Simulation summary

hexagonal WVTe4 (#187) by TASK => net magnetic moment μ 0.17 μB/atom
trigonal In3AlAs2P2 (#156) by PBEsol => calculated smallest valence-to-conduction band gap at the same k-point 0.506 eV